Simulation summary

| crystal | case | method | remark | result |
|---|---|---|---|---|
| Si0.5Ge0.5(100), with OH on each dimer's Si and H on its Ge, on alternate sides of the row | reaction O-[C3H9Si]* + Hf(NMe2)4 → O-Hf(NMe2)3* + [C3H9Si]NMe2 (Hf(NMe2)4 = tetrakis(dimethylamido)hafnium) at a full inhibitor layer of (dimethylamino)trimethylsilane (bound by SiMe3(NMe2) + H* → SiC3H9* + C2H7N; 3.3 per nm²), 1.22 nm² cell, gas at 10 Pa | transition-state theory on r²SCAN+rVV10 | not checked against measurements; from a constrained structure, not a true saddle; one random arrangement of the alloy; the final products' energy is unknown; with estimated vibrations | log10 of net reaction events per site per second at 150 °C, disregarding competing reactions -38.7; log10 of net reaction events per site per second at 250 °C, disregarding competing reactions -32.6; log10 of net reaction events per site per second at 350 °C, disregarding competing reactions -28.4 |
| amorphous Si3N4 with 4.3 NH2 and 4.3 NH per nm², carrying the product of Ru(PhEt)(Et-chd) → Ru(PhEt)* + Et-chd | reaction Ru(PhEt)* + H2 → Ru(PhEt)(H2) (which leaves the surface, with the co-reactant's H-H bond parted), at a gas pressure of 10 Pa, in a 1.16 nm² simulation cell | transition-state theory on rev-vdW-DF2//r²SCAN+rVV10 | not checked against measurements; a higher saddle may lie on the way; a lower path may exist; a spin crossing wasn't calculated; an upper limit; includes a rearrangement of the surface; its edge-sharing tetrahedra may be unusually reactive; its electronic state is in doubt; one patch of a glass that a learned potential made; the precursor's own reaction is doubtful; the reference surface relaxed to a lower form; the slab has a lower form; the surface rearranged as it relaxed | kB T² d ln k/dT for the reaction from the adsorbed state at 250 °C 0.25 eV; log10 k_fwd (k_fwd in s⁻¹, adsorbed reactant) at 250 °C 8.4 |
| pristine TiN(100) | reaction Ru(acac)2(CO)2 → C12H13O6Ru* + H* (by C-H scission, with the H going to the surface's N; Ru(acac)2(CO)2 = bis(acetylacetonato)dicarbonylruthenium) at a full inhibitor layer of bis(dimethylamino)dimethylsilane (bound by SiMe2(NMe2)2 → SiC4H12N* + C2H6N*; 1.1 per nm²), at a gas pressure of 10 Pa, in a 1.78 nm² simulation cell | transition-state theory on rev-vdW-DF2//r²SCAN+rVV10 | not checked against measurements; the product can fall back, so it assumes a further step that takes 1 s; with estimated vibrations | log10 of net reaction events per site per second at 150 °C, disregarding competing reactions -25.2; log10 of net reaction events per site per second at 250 °C, disregarding competing reactions -23.9; log10 of net reaction events per site per second at 350 °C, disregarding competing reactions -23.1 |
| α-cristobalite SiO2(101) with 4.9 Cl per nm² | MoOCl4 adsorbed, 1.63 nm² cell | ωB97M-V//r²SCAN+rVV10 | not checked against measurements | non-dissociative adsorption energy (negative if bound) -0.54 eV |
| bare W(110) | reaction C6H18NSi2* → CH2* + C5H16NSi2* at a full inhibitor layer of hexamethyldisilazane (bound by SiMe3(NHSiMe3) → Si2C6H18N* + ½ H2; 2.0 per nm²), 1.48 nm² cell | transition-state theory on optB88-vdW//r²SCAN+rVV10 | r2SCAN+rVV10 missed its lab check on layers' densities and losses; faster ways of decomposing weren't searched; some of the layer's molecules broke further as it was packed; the product can fall back, so it assumes a further step that takes 1 s; the products may lie far above their lowest places; with estimated vibrations | log10 of net reaction events per site per second at 150 °C, disregarding competing reactions -0.3; log10 of net reaction events per site per second at 250 °C, disregarding competing reactions -0.4; log10 of net reaction events per site per second at 350 °C, disregarding competing reactions -0.4; log10 of net reaction events per site per second at 450 °C, disregarding competing reactions -0.5 |
| bare Ru(0001) | reaction HfCp(NMe2)3 → C11H22HfN3* + H* (by C-H scission; HfCp(NMe2)3 = (cyclopentadienyl)tris(dimethylamido)hafnium) at a full inhibitor layer of octylphosphonic acid (bound by OctPO3H2 → PC8H18O3* + ½ H2; 5.7 per nm²), 1.57 nm² cell | r²SCAN+rVV10 | not checked against measurements; a structure isn't fully relaxed; a surface atom is drawn up, over an unknown barrier; from a constrained structure, not a true saddle | ΔETS (vs. separated reactants) 8.55 eV; activation barrier from the adsorbed state 9.05 eV; ETS(inhibited) − ETS(uninhibited), each at its best site 11.61 eV |
| bare Cu(111) | reaction Ru(C6H6)(chd) → C12H13Ru* + H* (by C-H scission; Ru(C6H6)(chd) = (benzene)(1,3-cyclohexadiene)ruthenium) at a full inhibitor layer of aniline (bound by aniline → C6H6N* + ½ H2; 5.4 per nm²), 1.48 nm² cell, gas at 10 Pa | transition-state theory on optB88-vdW//r²SCAN+rVV10 | not checked against measurements; a surface atom is drawn up, over an unknown barrier; from a constrained structure, not a true saddle; the final products' energy is unknown; with estimated vibrations | log10 of net reaction events per site per second at 150 °C, disregarding competing reactions -29.4; log10 of net reaction events per site per second at 250 °C, disregarding competing reactions -23.9; log10 of net reaction events per site per second at 350 °C, disregarding competing reactions -20.1 |
| wurtzite CoO(0001) with 5.7 bridging OH per nm² (a model of cobalt's native oxide) | reaction Mo(C6H6)2 → Mo(C6H6)* + C6H6, 1.40 nm² cell | optB88-vdW//r²SCAN+rVV10 | not checked against measurements; a structure isn't fully relaxed; this method nearly closes the oxide's gap | ΔE, separated reactants → adsorbed products -1.11 eV; reaction energy from the separated reactants to the separated products -1.05 eV |